Simulation summary

* Li2TlAlSe4 (I-4): DFT-HSE06 theoretical smallest direct gap 2.420 eV
* Cd2ZnSeTe2 (No. 119): B1WC (remark: doubtful: the k-mesh, or the interpolation on it, may be too coarse) theoretical smallest direct gap 1.405 eV
* CaC2 (No. 136): DFT-HSE06 theoretical smallest direct gap 3.536 eV
* GaAlB2Sb4 (No. 8): DFT-r2SCAN theoretical smallest direct gap 0.381 eV
* Ga2SeS (R3m), +1% uniaxial strain along [1-100]: HSE06+D3(BJ) theoretical smallest direct gap 1.965 eV, energy relative to the unstrained cell 0.727 meV/atom, uniaxial stress, positive in tension 1.047 GPa
* CaHOBr (P63mc), on the lattice of SrHOBr: DD-PBE0 theoretical smallest direct gap 6.840 eV
* MgHg2Cd2S5 (Imm2), on the lattice of MgHg2Zn2S5: GW (G₀W₀@PBEsol) theoretical smallest direct gap 1.386 eV
* Cs2PtF4Cl2 (No. 139), -1% [001] uniaxial strain: DFT-HSE06 theoretical smallest direct gap 3.559 eV
* SnSi5C6 (No. 157): evGW0@r2SCAN theoretical smallest direct gap 3.204 eV
* rhombohedral Al4C3: evGW0@r2SCAN theoretical smallest direct gap 2.909 eV
* zircon-type LuVO4 (No. 141): DD-r2SCANH theoretical smallest direct gap 5.455 eV; vs measured: band gap = 3.8 eV (single crystal)
* PbZn3Se3Te (No. 25): DFT (LDA) theoretical smallest direct gap 0.886 eV
* CdPb3Ga4O10 (No. 1): DFT-HSE06 theoretical smallest direct gap 3.606 eV
* rock-salt CdS, (001)-plane biaxial strain: +2%, cell clamped out of plane: evGW@r2SCAN theoretical smallest direct gap 2.598 eV; vs measured: unstrained CdS (P63mc): band gap = 2.42 eV (bulk)
* In3GaAlN5 (No. 160), biaxial ε_∥ = -3%, (10-10) plane: evGW0@r2SCAN theoretical smallest direct gap 1.033 eV
* Cd3BeSeTe3 (No. 25): DFT-HSE06 theoretical smallest direct gap 1.764 eV
* RbLi2YCl6 (No. 148), +1.8% shear, axes [0001] and [1-100]: TPSSh theoretical smallest direct gap 6.473 eV
* Na2Ga2S3Se (No. 5): DFT (LDA) theoretical smallest direct gap 2.367 eV
* MgZnTe2 (P-4m2), +1.2% uniaxial strain along [001]: DFT-HSE06 theoretical smallest direct gap 2.471 eV
* MgO (No. 186): HSE03 theoretical smallest direct gap 4.991 eV; vs measured: MgO (rocksalt, Fm-3m): band gap = 7.5 eV (approximate value)
* CdI2-type SiS2, under an applied pressure of 1.5 GPa: DFT (LDA) theoretical smallest direct gap 1.861 eV
* InGaAl2N4 (No. 38): DD-RSH-CAM theoretical smallest direct gap 3.289 eV
* CaAlBiO (P63mc): N12-SX theoretical smallest direct gap 1.600 eV
* Ba5Sb2OS (P4/mmm): DFT-PBEsol theoretical smallest direct gap 0.495 eV